Calculated properties

We ran RPBE//rev-vdW-DF2 on the reaction Ru(dmbd)(CO)3* → Ru(CO)3* + dmbd* on Al-terminated RuAl(100) precovered with 22.3 Ru per nm² (1.61 nm² cell, dmbd: 2,3-dimethylbutadiene) (remark: the surface itself rearranges; may include the slab's own magnetism; the layer rearranges into a higher form than its reference, and a lower one may exist; the search may have missed a lower arrangement of the layer; no saddle was found on the path) and found that its barrier along the proposed path, relative to the gas-phase reactant is -2.20 eV.
When the surface reaction SiCl3N(CH3)2_ads → SiCl2N(CH3)2_ads + Cl_ads on tetragonal MoSi2(110) terminated by both Mo and Si atoms is calculated with RPBE//rev-vdW-DF2 (remark: no saddle was found on the path), the barrier along the proposed path, relative to the gas-phase reactant is 0.16 eV.
When the loss of one H atom from adsorbed HCOOH to the Ru(0001) surface, leaving COOH* and H*, at a C2H5 precoverage of 4.9 per nm² (in-plane cell area 1.02 nm²) is calculated with optB88-vdW//rev-vdW-DF2 (remark: the same calculation in rev-vdW-DF2 missed its lab check on clean surfaces' barriers; the layer has a lower arrangement that the search missed; the search may have missed a lower arrangement of the layer; the barrier may be far too high, as the top wasn't joined to the reactant; any barrier to entering the layer is left out; no saddle, as the path falls straight to the products), the barrier along the proposed path, relative to the gas-phase reactant is -0.39 eV.